Simulation summary

formula & space group & system & theory & remark & result \\
\hline
isolated Zn atom dissolved in sp²-bonded a-BN & - & charge +2, Fermi level at mid-gap, mean over cells' lowest sites & HSE06 on r²SCAN geometries & not checked against measurements; the glass is a bond-switching model; the glass settled further in some cells & E_sol vs. isolated Zn atom -0.06 eV \\
vitreous Si2N2O & - & one Kr atom, at one cell's lowest site, centred 2.4 Å from the nearest atom of the undisturbed glass, closest contact Kr to O 2.65 Å & r²SCAN+rVV10 & not checked against measurements; a learned potential made the glass & binding energy of the dissolved species in the host (free gas as zero, negative if bound) 1.40 eV; zero-point energy correction to the solution energy 0.02 eV \\
tantalum hemicarbide (Ta2C) & #164 & Ni-on-C substitution (Ni(C)) & r²SCAN & not checked against measurements & solution energy of Ni relative to bulk Ni and diamond 5.44 eV \\
tungsten (W) & #229 & N interstitial (N(i)), most stable site, N next to 6 W, N taken from NH3 with release of H2 & r²SCAN+rVV10 on rescaled r²SCAN geometries & the same calculation in r2SCAN missed its lab check on heats of solution & solution energy without ZPE correction 2.39 eV; solution energy including r2SCAN zero-point energy 1.97 eV \\
dinickel silicide (Ni2Si) & #62 & F at a vacancy trap on the Ni sublattice, the lowest of the inequivalent Ni sites, F next to 1 Si, including the vacancy's formation, F taken from F2 gas, removed Ni referred to the pure element & PBEsol on rescaled r²SCAN geometries & not checked against measurements & solution energy without ZPE correction 0.51 eV; solution energy including r2SCAN zero-point energy 0.53 eV \\
Li_i in amorphous ZnSnO3 & - & charge +1, Fermi level at mid-gap, mean over cells' lowest sites & PBEsol on r²SCAN geometries & not checked against measurements; a learned potential made the glass & dissolution energy relative to bulk Li -3.49 eV; E_sol vs. isolated Li atom -5.17 eV \\
titanium disilicide (TiSi2) & #70 & Br interstitial (Br(i)), most stable site, Br takes a site of Si and pushes that atom out, Br next to 5 Ti and 10 Si, host Si displaced off the lattice sites, Br taken from HBr with release of H2 & RPBE on rescaled r²SCAN geometries & not checked against measurements & solution energy without ZPE correction 4.80 eV; solution energy including r2SCAN zero-point energy 4.81 eV \\
an extra Ni atom in hydrogenated amorphous silicon carbonitride (SiCN:H) with 39% H & - & charge 0, mean over cells' lowest sites & HSE06 on r²SCAN geometries & not checked against measurements; the glass is a bond-switching model & E_sol vs. isolated Ni atom -2.18 eV \\
an extra Pb atom in amorphous Si3N4 & - & charge +2, Fermi level at mid-gap, mean over cells' lowest sites & r²SCAN & not checked against measurements; a learned potential made the glass; the guest binds to a flaw of the glass in some cells & dissolution energy relative to bulk Pb 2.67 eV; E_sol vs. isolated Pb atom -0.15 eV \\
Mo & Im-3m & Ti on Mo's site & PBEsol on r²SCAN geometries & not checked against measurements & dissolution energy of Ti, referenced to bulk Ti -0.92 eV \\
copper dialuminide (CuAl2) & #140 & Co-on-Cu substitution (Co(Cu)) & r²SCAN & not checked against measurements & solution energy of Co relative to bulk Co and bulk Cu -0.53 eV \\
Co_i in amorphous TiO2 & - & charge +3, Fermi level at mid-gap, mean over cells' lowest sites & PBEsol on r²SCAN geometries & not checked against measurements; a learned potential made the glass & dissolution energy relative to bulk Co -0.49 eV; E_sol vs. isolated Co atom -6.32 eV \\
nickel (Ni) & #225 & vacancy-trapped fluorine, ferromagnetic, F next to 9 Ni, including the vacancy's formation, F taken from F2 gas & RPBE & not checked against measurements & solution energy without ZPE correction 0.60 eV; heat of solution with zero-point correction 0.60 eV \\
pentatitanium trisilicide (Ti5Si3) & #193 & Mo interstitial (Mo(i)) & PBEsol on r²SCAN geometries & not checked against measurements; a lower, disordered structure isn't counted; it pushes an atom of Si off its site & dissolution energy of Mo, referenced to bulk Mo 2.57 eV \\
ZrN & Fm-3m & interstitial Ta & PBEsol on r²SCAN geometries & not checked against measurements & dissolution energy of Ta, referenced to bulk Ta 10.80 eV \\
TiAl & P4/mmm & C trapped at a vacancy of Al, C next to 4 Ti and 1 Al, including the vacancy's formation, C taken from diamond, removed Al referred to the pure element & PBEsol on rescaled r²SCAN geometries & not checked against measurements; run without spin, though r2SCAN would give the crystal moments & solution energy without ZPE correction 2.02 eV \\
titanium carbide (TiC) & #225 & Pt-on-Ti substitution (Pt(Ti)) & RPBE on r²SCAN geometries & not checked against measurements & solution energy of Pt relative to bulk Pt and bulk Ti 4.45 eV \\
La interstitial in carbon-doped oxide (SiCOH) with CH3:Si = 2:3 & - & charge 0, mean over cells' lowest sites & HSE06 on r²SCAN geometries & not checked against measurements; the glass is a bond-switching model & E_sol vs. isolated La atom -2.65 eV \\
Ni3Al & Pm-3m & interstitial O, most stable site, O next to 4 Ni and 2 Al, O taken from H2O with release of H2 & r²SCAN & not checked against measurements; run without spin, though r2SCAN would give the crystal moments & solution energy without ZPE correction 2.08 eV; heat of solution with zero-point correction 1.85 eV \\
Ru_i in amorphous Hf2Si2O5N2 & - & charge 0, mean over cells' lowest sites & r²SCAN+rVV10 on r²SCAN geometries & not checked against measurements; a learned potential made the glass; an electronic state is unsure & dissolution energy relative to bulk Ru 2.66 eV; E_sol vs. isolated Ru atom -4.01 eV \\
extra tin atom in CH2-bridged organosilicate glass (SiCOH) with a CH2 bridge fraction of 0.25 & - & charge +2, Fermi level at mid-gap, mean over cells' lowest sites & DD-PBE0 on r²SCAN geometries & not checked against measurements; the glass is a bond-switching model & E_sol vs. isolated Sn atom 0.63 eV \\
amorphous Al2O3 & - & one Kr atom, at one cell's lowest site, centred 2.25 Å from the nearest atom of the undisturbed glass, closest contact Kr to O 2.58 Å & r²SCAN on r²SCAN+rVV10 geometries & not checked against measurements; a learned potential made the glass & binding energy of the dissolved species in the host (free gas as zero, negative if bound) 2.05 eV \\
Al_i in amorphous TiN & - & relaxed from the largest voids, mean over sites & PBEsol on r²SCAN geometries & not checked against measurements; a learned potential made the glass; the glass settled further at some sites & dissolution energy relative to bulk Al 0.26 eV \\
organosilicate glass (SiCOH) with CH2 as a quarter of its bridges (modelled as Si32C16O48H32) & - & one Ne atom, at one cell's lowest site, centred 2.33 Å from the nearest atom of the undisturbed glass, closest contact Ne to H 2.45 Å & r²SCAN+rVV10 & not checked against measurements; the glass is a bond-switching model & binding energy of the dissolved species in the host (free gas as zero, negative if bound) -0.13 eV; zero-point energy correction to the solution energy 0.01 eV \\